Simulation summary

1. ordered Rh₃As₁.₅P₀.₅ (Fmm2): PET-MAD-S 1.6 (machine-learned potential) θD from the mean sound velocity 266.7 K
2. TaPd₂ (Cmcm): MACE-MPA-0 (machine-learned potential) (remark: doubtful) θD from the mean sound velocity 300.5 K
3. Al5P4Sb (I-4): GFN1-xTB (tight binding) θD from the mean sound velocity 406.8 K
4. MgZn5Se2Te4 (P3m1): DFT (PBEsol) θD from the mean sound velocity 225.4 K
5. WCo₂B₄ (Immm): DFT (PBEsol) θD from the mean sound velocity 725.9 K
6. AgInTe2 (R3m): vdW-DF-cx θD from the mean sound velocity 121.2 K; vs experiment: AgInTe2 (I-42d): Debye temperature 155.9 K (extrapolated to 0 K)
7. SrPbTi₂SnO₈ (Cm): DFT (PBEsol) θD from the mean sound velocity 321.1 K
8. Hf₂TaSn (Cmcm): DFT (PBEsol) θD from the mean sound velocity 244.9 K
9. Y₂Co₄AlGa₃ (Amm2): DFT (PBEsol) θD from the mean sound velocity 345.1 K
10. KNa₂P (Pmmn): DFT (PBEsol) θD from the mean sound velocity 271.5 K
11. Nb₂VAu₉ (P3̄m1): PET-OMat-S (machine-learned potential) θD from the mean sound velocity 146.2 K
12. Cu2GaBS4 (I-42m): DFT (PBEsol) θD from the mean sound velocity 432.5 K
13. CoCu₅Al₆ (C2/m): MACE-MPA-0 (machine-learned potential) (remark: doubtful: it relaxed to a cell whose proportions differ from the given one's by over 8%) θD from the mean sound velocity 359.6 K
14. TiSi₂C₃ (I4̄m2): DFT (PBEsol) θD from the mean sound velocity 723.1 K
15. Ca₄PCl₅ (C2/m): DFT (PBEsol) θD from the mean sound velocity 272.3 K
16. Zr₄CN₃ (Pmmm): DFT (PBEsol) θD from the mean sound velocity 698.5 K
17. GaBN2 (P-4m2): DFT (PBEsol) θD from the mean sound velocity 937.9 K
18. Cs₃TaS₂Po₂ (Fmm2): DFT (PBEsol) θD from the mean sound velocity 95.80 K
19. Pb6CdSTe6 (R3m): DFT (PBEsol) θD from the mean sound velocity 171.1 K
20. Ti₂RhNi (P4/mmm): DFT (PBEsol) θD from the mean sound velocity 356.1 K
21. Cu₂CdSnS₂Te₂ (Fmm2): PET-OMat-S (machine-learned potential) θD from the mean sound velocity 214.9 K
22. RhIn₂ (I4/mcm): r2SCAN meta-GGA (remark: doubtful) θD from the mean sound velocity 283.2 K
23. Ba2Ag2O3 (C2/m): DFT (PBEsol) θD from the mean sound velocity 206.5 K
24. LaLuSi₂O₇ (C2): DFT (PBEsol) θD from the mean sound velocity 425.8 K
25. Ti₂MoAl₅ (Pmm2): DFT (PBEsol) θD from the mean sound velocity 545.6 K
26. Sr₄MgO₅ (I4/mmm): DFT (PBEsol) θD from the mean sound velocity 464.6 K
27. CsRbMg2As2 (P4mm): DFT (PBEsol) θD from the mean sound velocity 215.4 K
28. LaPtTe (P6̄m2): HSE06 hybrid DFT θD from the mean sound velocity 238.8 K
29. CsRbK₂Zn₂O₄ (Amm2): SevenNet-l3i5 (machine-learned potential) θD from the mean sound velocity 210.0 K
30. Ca2IrRhN2 (Pmmm): DFT (PBEsol) θD from the mean sound velocity 373.7 K
31. Ta₂Mo₂CN₃ (Pmm2): DFT (PBEsol) θD from the mean sound velocity 640.4 K
32. LaTlO₃ (P6₃/mmc): HSE06 hybrid DFT θD from the mean sound velocity 313.9 K